First-principles data

Mn2FeAl (Fm-3m, #225) was studied in GGA-PBEsol (remark: not the ground state; doubtful), where its density of states N(E) averaged over approximately E_F ± 0.2 eV equals 1.176 states/eV per atom and its electron spin polarization in an energy window around E_F equals 43.98 %.

Within HSE, NbMoTe4 (Amm2) (-1.6% uniaxial strain along [100]) is found to have a density of states N(E) averaged over approximately E_F ± 0.2 eV of 0.383 states/eV per atom.

K2CrCl2Br2 (I4/mmm, #139) was studied in vdW-DF-cx, where its density of states N(E) averaged over approximately E_F ± 0.2 eV equals 0.143 states/eV per atom, its electron spin polarization in an energy window around E_F equals 100 % and its largest local magnetic moment (spin contribution) equals 3.830 μ_B.

Ga4SSeTe4 (R3m) (on the lattice of Sb4SSeTe4) was studied in r²SCAN+rVV10, where its density of states N(E) averaged over approximately E_F ± 0.2 eV equals 0.497 states/eV per atom.

Within EV93, NbV5 (Cmmm, #65) (-1.5% biaxial strain in the (001) plane) is found to have a density of states N(E) averaged over approximately E_F ± 0.2 eV of 1.691 states/eV per atom.

SrHg2InBi (C2/m) (+2% biaxial strain in the (010) plane) was studied in HSEsol, where its density of states N(E) averaged over approximately E_F ± 0.2 eV equals 0.174 states/eV per atom.

Ce3FeSn (Pm-3m, #221) was studied in MVS, where its density of states N(E) averaged over approximately E_F ± 0.2 eV equals 2.381 states/eV per atom, its electron spin polarization in an energy window around E_F equals 68.00 % and its largest local magnetic moment (spin contribution) equals 0.766 μ_B.

Within MS2, TiRuRhTl (F-43m, #216) (on the lattice of TiRuRhAl) is found to have a density of states N(E) averaged over approximately E_F ± 0.2 eV of 0.149 states/eV per atom.

AlScPt2Ga2 (P-3m1, #164) (on the lattice of MgScPt2Ga2) was studied in r²SCAN-L, where its density of states N(E) averaged over approximately E_F ± 0.2 eV equals 0.418 states/eV per atom.

Within MS2, NbFeBC (P4/nmm) is found to have a density of states N(E) averaged over approximately E_F ± 0.2 eV of 0.263 states/eV per atom, an electron spin polarization in an energy window around E_F of 17.41 % and a largest local magnetic moment (spin contribution) of 1.754 μ_B.

RbLiCuSe2 (I-4m2, #119) was studied in LDA, where its density of states N(E) averaged over approximately E_F ± 0.2 eV equals 0.612 states/eV per atom.

RuCoAg2Al6 (P3m1, #156) (-3.6% biaxial strain in the (10-10) plane) was studied in GGA-PBEsol, where its density of states N(E) averaged over approximately E_F ± 0.2 eV equals 0.351 states/eV per atom, its ΔE vs. the undeformed cell equals 32.86 meV/atom and its average of the two in-plane principal stresses (tension taken as positive) equals -9.588 GPa.